{"compound": "cubic boron nitride (BN)", "space_group": "F-43m", "system": "Sn(B) defect, best-case growth conditions for incorporation, μ_Sn = 0 eV and μ_B = -1.6 eV with the elemental standard states as zero", "method": "r²SCAN with HSE06 band edges", "remark": "not converged with the cell's size; not checked against measurements", "energy of formation for net charge +1 with the electron chemical potential at the VBM [eV]": 6.44, "formation energy with the Fermi level at midgap [eV]": 9.34}
{"compound": "β-Ga2O3", "space_group": "C2/m", "system": "Al on Ga's site next to interstitial H, charge +1, on the Ga site with 6 O at 1.94 to 2.08 Å, atom: Al with 6 O at 1.87 to 1.98 Å, part of the defect", "method": "PBEsol ΔSCF on r²SCAN geometries", "remark": "such values missed their lab check, which had only other elements", "ΔE_B(Al 2p) relative to Al_Ga (q = 0) [eV]": 0.35}
{"compound": "CoCp(CO)2 adsorbed on bare Ru(0001)", "system": "coverage 0.99 per nm², intact", "method": "r²SCAN+rVV10", "remark": "at best metastable, as a reacted form is lower in r2SCAN+rVV10", "surface deformation energy [eV]": 0.42, "molecular deformation energy on adsorption [eV]": 3.00, "adsorbate-surface interaction energy E_int at the adsorbed geometry [eV]": -7.26, "dispersion component of the adsorption energy from the nonlocal correlation functional [eV]": -0.90}
{"compound": "bare C54-phase TiSi2(001)", "system": "Al atom (bonded to O and 2 C, and to Si and 2 Ti of the surface) of intact adsorbed AlMe2(OiPr), at a coverage of 0.64/nm²", "method": "RPBE ΔSCF on r²SCAN+rVV10 geometries", "remark": "its lab check passed, but had no case like this; the thin slab distorts; the surface is metastable, as it has a lower form; its calibration, in a metal, may not carry over; a bond of the surface opens", "BE(Al 2p3/2) relative to the Fermi edge with single-line experimental calibration [eV]": 73.69}
{"compound": "H/Al3Ta(110) adlayer system with atomic H on the Al termination", "system": "surface cell area 1.4 nm²", "method": "rev-vdW-DF2", "remark": "not checked against measurements; at best metastable in rev-vdW-DF2; lies above a mixture of thinner and denser layers in rev-vdW-DF2", "E_f per adsorbate at 21.5 nm⁻² (average, referenced to H2(g)) [eV]": -0.02}
{"compound": "hydroxylated α-Al2O3(0001), with 15.3 bridging OH per nm²", "system": "Br atom (bonded to Sn; accepting an H bond from O; one of 4 alike) of intact adsorbed SnBr4, coverage 0.73 per nm²", "method": "PBEsol ΔSCF on r²SCAN+rVV10 geometries", "remark": "its lab check passed, but had no case like this; a bond of the surface opens; less sure, as electrons probably drifted into a level that the hole pulls down", "Br 3d5/2 XPS binding energy referred to the vacuum level of the surface before adsorption and calibrated to a single measured peak [eV]": 73.62}
{"compound": "amorphous Ta2O5 surface bearing 4.7 OH groups per nm²", "system": "reaction OH* + aniline → NHPh* + H2O, cell footprint 1.27 nm², gas pressure set to 10 Pa", "method": "transition-state theory on r²SCAN+rVV10", "remark": "not checked against measurements; one patch of a glass that a learned potential made; the slab has a lower form", "Arrhenius activation energy for product desorption into the gas phase at 250 °C [eV]": 0.52, "log10 of the product desorption prefactor in s⁻¹ (250 °C)": 16.2, "log10(k_des/s⁻¹) of the gaseous product at 250 °C": 11.2}
{"compound": "wet chemical oxidation of the Si-Si bond of SiH2F-SiH3 (Si cluster model) with aqueous H2O2", "system": "multistep oxidation in 1 M etchant with 3 extra explicit solvent waters", "method": "DLPNO-CCSD(T)/CBS//B3LYP-D4 plus ωB97M-V/SMD solvation", "remark": "this method missed its lab check", "free energy of the pre-reaction complex with respect to the isolated reactants at 25 °C [kJ/mol]": 29.6, "G(TS1) − ΣG(isolated reactants) at 25 °C (Si–O bond formation and 2 H transfers) [kJ/mol]": 66.4, "free energy of the adduct intermediate relative to the isolated reactants at 25 °C [kJ/mol]": 54.1, "Gibbs energy of the second transition state relative to the separated reactants (2 Si-O bonds form, Si-Si breaks, O-O breaks and 2 H transfers, 25 °C) [kJ/mol]": 97.9, "G_rel of the product complex (25 °C, reference: infinitely separated reactants) [kJ/mol]": -513.9}
{"compound": "the reaction N(CH3)2* + H2O* → HN(CH3)2* + OH* on Mo(111)", "method": "rev-vdW-DF2", "remark": "this method missed its lab check", "E_a relative to separately adsorbed reactants [eV]": 0.30}
{"compound": "adsorbed HCl on bare Pt(111)", "system": "coverage 0.94 per nm², reacted: split into Cl (on Pt) and H (on Pt), 1 Cl-H bond opened", "method": "rev-vdW-DF2", "remark": "the same calculation in r2SCAN+rVV10 missed its lab check; other products may be lower", "reactive chemisorption energy, gas-phase reference (negative = exothermic) [eV]": -1.02}
{"compound": "gaseous Cu(OH)(Me-amd)", "system": "name: (N,N'-dimethylacetamidinato)(hydroxo)copper", "method": "B2GP-PLYP-D3(BJ)//ωB97X-D3(BJ)", "remark": "not checked against measurements; the double hybrid and the other functionals disagree", "vertical electron affinity (VEA) [eV]": 1.61, "adiabatic EA with rearrangement of the anion [eV]": 2.78}
{"compound": "isolated neutral Zr–Lu atom pair", "system": "collision: head-on, energy: CM frame, electronic state: lowest found", "method": "scalar-relativistic ωB97M-V", "remark": "not checked against measurements", "r_min at 1 eV [Å]": 2.028, "r_min at 3 eV [Å]": 1.888, "r_min at 10 eV [Å]": 1.670, "r_min at 30 eV [Å]": 1.439, "r_min at 100 eV [Å]": 1.166, "r_min at 300 eV [Å]": 0.931}
{"compound": "solid Ru(C5F5)(C5H5) (C5F5 has SMILES Fc1c(F)c(F)[c-](F)c1F)", "system": "molecular solid, P21/m, 2 f.u. per primitive cell, assumed isostructural with the iron analogue", "method": "PBE0-D4//rev-vdW-DF2", "remark": "the same calculation in rev-vdW-DF2 missed its lab check on differences between like compounds", "static sublimation energy without vibrational contributions [kJ/mol]": 71.7, "molar enthalpy of sublimation at T = 298 K [kJ/mol]": 66.1, "D4 London dispersion contribution to the sublimation energy (no vibrations) [kJ/mol]": 76.2}
{"compound": "CH3CHC on Rh(111)", "method": "optB88-vdW//rev-vdW-DF2", "remark": "the same calculation in rev-vdW-DF2 missed its lab check", "energy of formation from CH4(g) and H2(g) [eV]": 2.03}
{"compound": "dissociation of [Ti(OH)4(H2O)2] into [TiO(OH)3]⁻, H⁺ and 2 H2O in water", "method": "DLPNO-CCSD(T)/CBS//B3LYP-D4 plus ωB97M-V/SMD solvation with no outer waters and a literature proton hydration energy", "remark": "the same calculation in ωB97M-V/SMD missed its lab check; the method's mean absolute error on like measurements is 4.4 log units", "acid ionization constant (pK_a) at 25 °C": -1.5}
{"compound": "tetragonal Li-Bi compound LiBi", "space_group": "P4/mmm", "system": "no grain boundaries, completely diffuse surface scattering, orientation average", "method": "RPBE + a Boltzmann size-effect model", "remark": "not checked against measurements; its bulk resistivity comes from a calculation that missed its lab check", "resistivity of a 5 nm wide square wire at 295 K [μΩ-cm]": 37.7, "resistivity of a 10 nm wide square wire at 295 K [μΩ-cm]": 25.5, "resistivity of a 20 nm wide square wire at 295 K [μΩ-cm]": 19.5, "resistivity of a 50 nm wide square wire at 295 K [μΩ-cm]": 16.2}